Computed values

Calculations on BaMg9Al3 (P-1) with r²SCAN yield a N(E) within ~0.4 eV of EF of 0.374 states/eV per atom.
With r²SCAN, we obtain for a neutral vacant Sb site (site 2 of 2) in Y₅ZrSb₆ (C2/m) (supercell of 36 atoms) a N(E) within ~0.4 eV of EF of 0.328 states/eV per atom.
Calculations on IrNi₂ (I4/mmm) with r²SCAN yield a N(E) within ~0.4 eV of EF of 1.539 states/eV per atom.
With r²SCAN, we obtain for a Zn atom occupying an Al lattice site (4-fold site) in La₂Pt₄Al₃Sn (P4̄m2) (16.7% Zn-doped) a N(E) within ~0.4 eV of EF of 0.529 states/eV per atom.
Calculations on Ti₂MoAlC₂ (P6₃mc) with HSE yield a N(E) within ~0.4 eV of EF of 0.259 states/eV per atom.
With r²SCAN-L, we obtain for a Sb atom occupying a Cu lattice site in L21 TiCu₂Al (substitution level 1/16) a N(E) within ~0.4 eV of EF of 0.514 states/eV per atom.
With r²SCAN, we obtain for FeAl₂ (Fd3̄m) a N(E) within ~0.4 eV of EF of 0.593 states/eV per atom.
Calculations on Zn substituting for Mg in BaCa2Mg (P4/mmm) (1 in 8) with GGA-PBEsol yield a N(E) within ~0.4 eV of EF of 1.250 states/eV per atom.
With HSE, we obtain for V₄AuSiB₂ (Amm2) a N(E) within ~0.4 eV of EF of 0.418 states/eV per atom.
With optB86b-vdW, we obtain for a Cd atom occupying an Al lattice site (site 5 of 5) in TiNiAl₅ (R3m) (substitution level 1/20) a N(E) within ~0.4 eV of EF of 0.549 states/eV per atom.
With DFT-LDA, we obtain for La₆AsP₂Se₃ (C2/m) a N(E) within ~0.4 eV of EF of 0.354 states/eV per atom.
Calculations on HfMnInS₃ (Cmcm) with HSE (remark: not the ground state) yield a N(E) within ~0.4 eV of EF of 0.227 states/eV per atom, a spin polarization around the Fermi energy of -86.69 % and a largest on-site spin moment of 4.144 μB.
With HSE, we obtain for Cu substituting for Co (site 1 of 2) in Ti2IrRhCo2Al2 (P-4m2) (1 in 8) a N(E) within ~0.4 eV of EF of 0.266 states/eV per atom, a spin polarization around the Fermi energy of 65.89 %, a cell spin magnetic moment of 6.001 μB and a largest on-site spin moment of 1.580 μB.
With r²SCAN+rVV10, we obtain for a neutral vacant Mn site (site 2 of 2) in Mn₄CuAl₅ (P4/mmm) (supercell of 40 atoms) a N(E) within ~0.4 eV of EF of 0.434 states/eV per atom, a spin polarization around the Fermi energy of -21.37 %, a cell spin magnetic moment of 41 μB and a largest on-site spin moment of 3.193 μB.
Calculations on a Zn atom occupying an Au lattice site (next to 6 Ag and 6 Au) in Au₇Ag₂ (P3̄1m) (substitution level 1/21) with r²SCAN (remark: doubtful) yield a N(E) within ~0.4 eV of EF of 0.280 states/eV per atom.
Calculations on a neutral vacant Ba site (7-fold site) in Ba₃MgAg₃ (P1̄) (supercell of 28 atoms) with r²SCAN yield a N(E) within ~0.4 eV of EF of 0.665 states/eV per atom.
Calculations on a W atom occupying a Mo lattice site in MoAl₁₂ (Im3̄) (substitution level 1/4) with optB86b-vdW (remark: doubtful) yield a N(E) within ~0.4 eV of EF of 0.323 states/eV per atom.
With BEEF-vdW, we obtain for LaPd₆Cu₆ (C2/m) a N(E) within ~0.4 eV of EF of 0.319 states/eV per atom.
With r²SCAN+D3(BJ)-ATM, we obtain for TiSiNbGe₃ (C2) a N(E) within ~0.4 eV of EF of 0.315 states/eV per atom.
With GGA-PBEsol, we obtain for a Mg atom occupying an Ag lattice site in Ag₂CuSbSe₄ (I4̄2m) (substitution level 1/8) a N(E) within ~0.4 eV of EF of 0.386 states/eV per atom.
Calculations on Pd5AuCu2 (I4/mmm) with HSE yield a N(E) within ~0.4 eV of EF of 0.571 states/eV per atom.
Calculations on neutral antisite As on the Ga sublattice (site 5 of 5) in Ga₅Al₃N₆As₂ (P3m1) (supercell of 48 atoms) with SCAN+rVV10 yield a N(E) within ~0.4 eV of EF of 0.078 states/eV per atom.
Calculations on substitutional Be (12-fold site) in Cr (Pm3̄n) (substitution level 1/32) with r²SCAN yield a N(E) within ~0.4 eV of EF of 0.738 states/eV per atom.
Calculations on a Ge atom occupying an Al lattice site (6-fold site) in Ti₆Al₇ (R3̄m) (substitution level 1/28) with HSEsol yield a N(E) within ~0.4 eV of EF of 0.382 states/eV per atom.